Calculated properties

Task: estimate the DFT (LDA) result for Pt2NiCd [C2/m] (-0.5% biaxial strain parallel to (010)).
Answer: lattice constant a 9.012 Å, length of lattice vector b 2.786 Å, unit-cell parameter c 4.692 Å, ρ 16.20 g cm⁻³, avg. NN distance rNN 2.650 Å and min. Pt–1NN distance 2.626 Å

Task: estimate the PET-OMat-S (machine-learned potential) result for InAuSb2 [P3m1] (on the lattice of InGaSb2).
Answer: polycrystalline shear modulus in the Voigt-Reuss-Hill approximation 3.91 GPa, Young's modulus E in the Hill approximation 11.37 GPa, elastic stiffness constant C11 49.50 GPa, elastic stiffness constant C12 36.01 GPa, elastic stiffness constant C13 39.32 GPa and elastic stiffness constant C33 51.94 GPa

Task: estimate the DFT-PBEsol result for Si2SSe3 [C2] (on the lattice of Ge2SSe3).
Answer: calculated smallest valence-to-conduction band gap at the same k-point 2.371 eV

Q: What does DFT-PBE give for WTi2VO8 [C2/m] (+1% biaxial strain parallel to (010))?
A: The magnetic moment is 0.2 μ_B/atom.

Task: estimate the DFT-PBE result for Ti4CN3 [R-3m] (-4.5% biaxial strain in the (0001) plane).
Answer: lattice constant a 2.882 Å, unit-cell parameter c 30.43 Å, ρ 5.587 g cm⁻³, avg. NN distance rNN 2.084 Å, min. N–1NN distance 2.081 Å and maximum first-shell N–neighbour separation r_max 2.116 Å

Q: What does DFT-PBEsol give for GeSi2 [P3m1] (-2.4% biaxial strain parallel to (11-20))?
A: The mean atomic volume is 20 A^3/atom.

Q: What does DFT-PBEsol give for MgTi2O4 [I4/mmm]?
A: The magnetic moment is 0.3 μ_B/atom.

Task: estimate the DFT-PBE result for ZrSi3C3Sn [P3m1] (remark: doubtful: it includes the strain energy of another functional's geometry).
Answer: formation enthalpy 0.3 eV atom⁻¹

Task: estimate the DFT (LDA) result for BaSrZrSnO6 [Pmmm].
Answer: me* 0.41 m₀

Q: What does DFT (LDA) give for ordered Sn0.5Ge0.5O [P4/nmm] (remark: doubtful: it includes the strain energy of another functional's geometry)?
A: The formation enthalpy is -1.4 eV atom⁻¹.

Task: estimate the DFT-PBEsol result for ordered Mg0.5Zn0.5O [R-3m] (-3% uniaxial strain parallel to [0001]).
Answer: mean atomic volume 9 A^3/atom

Task: estimate the DFT-PBEsol result for PbGeC2 [P-4m2] (under uniaxial strain of +2% in the [110] direction, other dimensions fixed).
Answer: lowest optical phonon frequency at Γ (imaginary shown as negative) 133.6 1/cm